Computed values

We ran r2SCAN on the Ni-Pd-Pt-Ga compound Ni3PdPt4Ga4 (Cm, No. 8) and found that its heat of formation is -0.42 eV atom⁻¹. When orthorhombic lanthanum orthotantalate (uniaxial strain ε = +1.5% along [100]) is calculated with HSE06, the calculated minimum direct band gap is 4.820 eV. We ran PBEsol on the Ta-Pt compound TaPt3 (Fm-3m, No. 225) (fixed TaCu3 cell) and found that its D(E) averaged from about 0.2 eV below to about 0.2 eV above EF is 0.657 states/eV per atom and its average vF is 4.813 10⁵ m/s. When HfAlGe (Cmcm) (+1.5% biaxial strain in the (001) plane) is calculated with HSE06, the calculated Eg is 0.00 eV.